Calculated properties

crystal, symmetry, system, functional, remark, result
"GaN(10-10) with NH2 and H coadsorbed on all surface Ga and N sites, respectively (one per site)", -, "reaction N-H* + GaCl3 → N-GaCl2* + HCl (first ligand exchange), calculated in a cell of 0.99 square nanometers", HSE06-D3(BJ)//r2SCAN+rVV10, r2SCAN+rVV10 missed its lab check on barriers, activation energy from the adsorbed state 0.77 eV; transition-state energy relative to the separated reactants -1.78 eV; reverse barrier height measured from the adsorbed product state 1.04 eV; overall energy barrier including desorption (largest rise from any state to a subsequent one) 1.68 eV
beta-gallia, -, "pair made of a Li atom occupying a Ga lattice site and a S atom occupying an O lattice site (Li(Ga)–S(O)), charge -1, spin 1/2, on the Ga site with 4 O at a mean 1.84 Å and the O site with 3 Ga at a mean 1.91 Å, about Cs symmetry, nucleus: O with 3 Ga at 1.83 to 1.95 Å, 2.96 Å from the atom with the most spin, mean of 2 alike", DFT-HSE06, this charge is never the stable one, local p-channel spin population (PAW-sphere projection) 0.018 electrons
amorphous Ga-Zn mixed oxide with a molar Ga-to-Zn ratio of 5:1, -, "Zn atom (bonded to 4 O; 2.82 Å from the defect) at interstitial H (charge -1; as H on metal; nearest metals Zn at 1.7 Å, Ga at 1.7 Å, Zn at 2.8 Å, Ga at 3.1 Å and Ga at 3.1 Å)", LAK on r2SCAN geometries, such values missed their lab check; a learned potential made the glass; usually not the lowest form at this charge, ⁶⁷Zn quadrupolar coupling constant C_Q -17.3 MHz
SiH3Cl* → SiH3* + Cl* over Si-terminated NiSi2(111) in the presence of 7.8 CO per nm², -, 1.15 nm² of surface per periodic cell, RPBE//rev-vdW-DF2, "the layer has a lower arrangement that the search missed; the surface itself rearranges; counts from the reactant's rearranged layer; the top may be too high, as its layer is in a higher form than the reactant's; the layer is metastable", transition-state energy referenced to the vapor-phase reactant 1.47 eV
an extra Ir atom in amorphous ZrSiO4, -, "charge 0, mean over cells", r2SCAN+rVV10 on r2SCAN geometries, not checked against measurements; a learned potential made the glass; a lower path may be missing, activation barrier for moving 10 Å from the ground-state site 2.30 eV
CoSi2, Fm-3m, "Hf on Si's site, rich limits set by the pure elements or spontaneous vacancies, ignoring other compounds", DFT-r2SCAN, not checked against measurements, dissolution energy of Hf from bulk Hf (Co-rich) 0.10 eV; dissolution energy of Hf from bulk Hf (Si-rich) 0.71 eV
cubic magnesia, Fm-3m, "pair made of a B atom occupying a Mg lattice site and a B atom occupying a Mg lattice site (B(Mg)–B(Mg)), charge -1, C2v symmetry, local vibrational mode: the 4th highest of 5, shared by the defect's B and B", DFT-r2SCAN, -, vibration angle from a ⟨100⟩ direction for one of the two defect B atoms 4 degrees
OH-terminated α-cristobalite SiO2(101) bearing 4.9 single Si–OH groups per square nanometer, -, "Cu atom (in C5HCuF6O2; bonded to 2 O, and to O of the surface) of the adsorbed product of the step O-H* + Cu(hfac)2 → O-Cu(hfac)* + Hhfac, 0.61 nm⁻² coverage", r2SCAN ΔSCF on r2SCAN+rVV10 geometries, not checked against measurements; the product may have lower forms; about the mean of a spin-split line; functionals disagree widely; less sure for a transition metal in a compound, initial-state part of the Cu 2p3/2 shift (relative to Cu bonded to 2 O and 2 C in gaseous Cu(hfac)(vtms)) 2.00 eV
monolayer puckered SnS (free-standing) containing F_S, -, -, r2SCAN+rVV10, -, stable charge state at midgap Fermi level 1 e
zinc-blende GaP, F-43m, "O on P's site next to Si on Ga's site, charge +1, spin 1/2, about Cs symmetry, nucleus: Ga with 4 P at 2.36 to 2.37 Å, 3.78 Å from the atom with the most spin, mean of 2 alike", r2SCAN on HSE06 geometries, this charge is never the stable one; the isotropic part lacks core polarization; in a test radical the isotropic part was over 25% off the all-electron value, isotropic hyperfine parameter a(⁶⁹Ga) 72.1 MHz; ⁶⁹Ga anisotropic hyperfine parameter b (A∥ = a + 2b) 3.81 MHz
pristine Cu(111), -, "C atom (bonded to 3 H and Si; one of 2 alike) of intact adsorbed SiMe2(OMe)2, 1.14 nm⁻² coverage", r2SCAN ΔSCF on r2SCAN+rVV10 geometries, not checked against measurements, "initial-state part of the C 1s shift (relative to C bonded to 3 H and Si in gaseous SiMe2(OMe)2, after adding the adsorbate-free surface's work function) 1.56 eV"
amorphous In-Ga mixed oxide with a molar In-to-Ga ratio of 1:2, -, "In atom (bonded to 5 O; to 6 O without the defect; 2.05 Å from the defect) at an O vacancy (charge +2; the missing O was bonded to 1 In and 2 Ga; nearest metals In at 2.1 Å, Ga at 2.2 Å, Ga at 2.4 Å, Ga at 3.0 Å and Ga at 3.7 Å)", HSE06 on r2SCAN geometries, "such values missed their lab check, which had only other elements; a learned potential made the glass; includes a lasting rearrangement of the glass", ¹¹⁵In quadrupole coupling C_Q (eQV_zz/h) 303 MHz